We ran r2SCAN on ZnF2 (zinc difluoride) (C2/m) and found that its magnetic moment per atom is 0.0 μ_B/atom.
When K1 Ni3 Sn5 (P6/mmm) is calculated with r2SCAN, the magnetic moment per atom is 0.0 μ_B/atom.
When Bi1 Br3 Ge1 S1 (P3m1) is calculated with r2SCAN+D4, the magnetic moment per atom is 0.0 μ_B/atom.
We ran rev-vdW-DF2 on Lu2(NO2)Cl5 (Cm) and found that its magnetic moment per atom is 0.0 μ_B/atom.
When Y2(SO4)3 (yttrium(III) sulfate) (Pbcn) is calculated with r2SCAN, the magnetic moment per atom is 0.0 μ_B/atom.
We ran r2SCAN on Al2 La3 Si2 (Immm) and found that its magnetic moment per atom is 0.0 μ_B/atom.
When As1 Fe2 Mn1 (Fm-3m) is calculated with r2SCAN, the magnetic moment per atom is 0.0 μ_B/atom.
When Re2 Si1 (Pnma) is calculated with r2SCAN, the magnetic moment per atom is 0.0 μ_B/atom.
When Na2HfF6 (sodium hexafluorohafnate) (P321) is calculated with r2SCAN, the magnetic moment per atom is 0.0 μ_B/atom.
We ran r2SCAN+rVV10 on K1 Mo2 Tc1 Te3 (Pm) (remark: the magnetic order is undecided) and found that its magnetic moment per atom is 0.1 μ_B/atom.
We ran r2SCAN+D3 on As2 S2 Ta1 (R3m) and found that its magnetic moment per atom is 0.1 μ_B/atom.
We ran r2SCAN+D4 on ordered W0.5Mo0.5S2 (P-6m2) and found that its magnetic moment per atom is 0.0 μ_B/atom.